Simulation summary

| Formula | Symmetry | Case | Theory | Result |
|---|---|---|---|---|
| Sc3ZnAl7Ge | Pmmm | - | PBEsol | ρ(300 K) 10 micro-ohm cm |
| tetragonal ordered BeSe0.5S0.5 | P-4m2 | - | r2SCAN+rVV10 | average volume per atom 16 Å3/atom |
| tetragonal Y2BC2 | I4/mmm | (211) surface | PBEsol | surface energy 1.5 J/m^2 |
| rhombohedral SiClF3 | R3m | - | the Bethe-Salpeter equation for an X-ray absorption spectrum (on r2SCAN's bands) | BSE-calculated cross-section σ at the first peak of the chlorine K-edge NEXAFS spectrum 0.26 Mb |
| orthorhombic BaNiP2 (barium nickel phosphide) | Pmma | - | DD-RSH-CAM with spin-orbit coupling | calculated energy gap 1.1 eV |
| orthorhombic HgS (mercury sulfide) | Pnma | - | r2SCAN+D4 with the gap of HSE06 | minimum wavelength for anomalous GVD in a waveguide 1629 nm |
| triclinic ordered Cs2Te1.5S1.5 | P1 | (1-10) surface | r2SCAN+rVV10 | surface energy 0.3 J/m^2 |
| tetragonal Pb2Tb2Ca4CO | P4/mmm | - | Meep, on r2SCAN | ER of the wire-grid polarizer (WGP) at 365 nm 33.2 dB; wire grid polarizer transmission (365 nm) 64 % |
| rhombohedral TaFeCdCaO6 | R3 | - | r2SCAN+U, an upper bound | polar well depth 1.5 meV per atom; polarization switching barrier 1.5 meV per atom |
| monoclinic CaNb4O8 (calcium niobium oxide) | Cm | (101) surface | r2SCAN | surface energy 0.9 J/m^2 |
| SeO2 | P42/mbc | - | DD-RSH-CAM with spin-orbit coupling | calculated energy gap 6.5 eV |
| Sc3ZrRh4SbTe3 | P-42m | gap: G0W0, wavelength: 365, period: 100, width: 30, height: 150 | r2SCAN with the gap of G₀W₀@r2SCAN, with independent particles | index of refraction of the film at 365 nm 3.40; imaginary part of the film's refractive index at 365 nm 2.29 |
| TaFeCoBe | F-43m | - | r2SCAN | average volume per atom 11 Å3/atom |
| tetragonal Ga2GeSe | P-4m2 | - | HSE06 | average volume per atom 24 Å3/atom |
| trigonal PbNb2O6 (lead niobium oxide) | P-31m | - | G₀W₀@r2SCAN, with spin-orbit coupling where it matters, at 300 K | valence-band density of states mass from G₀W₀ 0.60 m_0 |
| monoclinic Ti2O2N | C2/c | - | r2SCAN | polarised reflectance contrast ΔR at 555 nm 11 points |